[r2SCAN on r2SCAN+rVV10 geometries] clean C54-TiSi2(001), surface Si atom (bonded to 4 Ti and Si, and to Ta of the adsorbate; 0.1 Å above the adsorbate-free surface's top heavy atom) beside intact adsorbed Ta(NtBu)(NEt2)3, coverage = 0.64/nm2 (remark: the thin slab distorts; the surface is metastable, as it has a lower form; partly dissociated, with a bond stretched by over 18%; at best metastable, as a reacted form is lower; a bond of the surface opens): Si Bader charge (ground state) = -0.81 e, q_Bader(Si) with the core hole (hole charge included) = -1.19 e
[rev-vdW-DF2] CH3CHNH/Pt(111): zero-point energy change on adsorption (ΔZPE) = 0.06 eV, net atoms-in-molecules (AIM) charge of the adsorbate = -0.10 e, change in work function due to adsorption of one adsorbate per 1.29 nm² = -0.74 eV, highest harmonic wavenumber of the adsorbate = 3313 cm^-1
[r2SCAN ΔSCF] amorphous SiO2 between TiN(001) electrodes with 1.7 more O per nm², added O atom (bonded to 5 Ti at 2.12 to 2.29 Å; in the electrode's outer plane) at O on N's site (in the electrode's outer plane) in a stack (remark: atoms' shifts narrowly missed their lab check; one small model of the interface; the oxide's binding energies are probably too high): O 1s CEBE (zero at E_F, scale calibrated to one measured line) = 530.72 eV
[PBEsol on r2SCAN geometries] NTa (P-62m, no. 189), point defect Na_Ta, lowest-energy inequivalent site (remark: not checked against measurements; may not be converged with the cell's size): defect formation energy of dissolved Na, chemical potentials fixed by bulk Na and bulk Ta = 2.25 eV
[r2SCAN+rVV10] isolated Y adatom on O-terminated TiN(111) (a full O monolayer in place of the next N layer) (remark: an idealized termination): nearest-neighbor O distance at the saddle point of the minimum-barrier hop = 2.04 angstrom, height h at the TS of the most favorable hop, above the top atom of the clean surface = 1.49 angstrom, net Bader charge at the saddle point of the lowest-energy hopping path = 1.92 e, absolute Hirshfeld spin moment of the adatom at the saddle point of the easiest hop = 0.29 μB
[rev-vdW-DF2] surface-bound SiI2OH on silicon-terminated Mo5Si3(110) (remark: this method missed its lab check; some starts fell apart, so it may be short-lived): E_f (vs. H2O(g), SiH4(g), HI(g), H2(g)) = -3.79 eV
[DFT (PBEsol)] bare (111)-oriented Ir, band of the C-H stretch of CH bonded to two C, Ir and Pt (2 modes per cell) at the reacting site after the step Pt(MeCp)Me3 → C9H15Pt* + H* (Pt(MeCp)Me3 dissociates at a C-H bond of the ring's methyl), simulation cell of 1.0 nm² (remark: such values missed their lab check in r2SCAN+rVV10; the product may have lower forms): harmonic vibrational frequency (intensity-weighted average) = 3086 cm^-1
[hybrid DFT (HSE06)] baddeleyite-type HfO2, Ca_Hf–v_O, oxygen site having 3 hafnium neighbours, mean distance 2.08 Å, excess of spin-up over spin-down worth 0 μB at charge +2 and 1 μB at charge +1, charge +2 relaxed to a metastable form (remark: may be a broken-symmetry spin state; one charge is never the lowest (negative U); from an extrapolated curve; such values missed their lab check): E_rel (q = +2, from the q = +1 geometry) = 1.04 eV, Huang–Rhys factor in charge state +2, starting from the geometry of charge state +1 = 34
[LAK on r2SCAN geometries] amorphous Ga2O3, Ga atom (bonded to 5 O; 3.86 Å from the defect) at an O vacancy holding two H (charge 0; as two H on metals; the missing O was bonded to 3 Ga; nearest metals Ga at 1.8 Å, Ga at 1.9 Å, Ga at 2.0 Å, Ga at 2.8 Å and Ga at 3.2 Å) (remark: such values missed their lab check; a learned potential made the glass): ⁷¹Ga quadrupolar coupling constant C_Q = -28.2 MHz
[DFT (PBEsol)] rock salt AlN with Si on 4.17% of the cation sites and C on 4.17% of the anion sites, stress-free, one quasi-random Al46Si2C2N46 cell (remark: not checked against measurements): a lattice parameter = 4.048 angstrom
[r2SCAN+rVV10//rev-vdW-DF2] adsorbed Al(C2H5)I2 splitting into adsorbed AlI2 and C2H5 on the η2-CuAl(001) slab (Al/Cu-terminated, axes b < c < a) (remark: this method puts whole depositions too far uphill): surface reaction energy ΔE, each adsorbate in its own cell = 0.16 eV
[ωB97M-V//ωB97X-D3(BJ)] gas-phase abstraction Rh(EtCp)(CO)2 + Cl → Rh(cyclo[C(CH2CH2)CHCHCHCH])(CO)2 + HCl (remark: this method missed its lab check on transition metals' reaction enthalpies): H(products) − H(reactants) at 298 K = -8.0 kJ mol⁻¹, molar Gibbs energy change on reaction at 100 °C and a pressure of 1 bar = -19.9 kJ mol⁻¹, molar Gibbs energy change on reaction at 200 °C and a pressure of 1 bar = -23.5 kJ mol⁻¹, molar Gibbs energy change on reaction at 300 °C and a pressure of 1 bar = -27.2 kJ mol⁻¹, molar Gibbs energy change on reaction at 400 °C and a pressure of 1 bar = -31.0 kJ mol⁻¹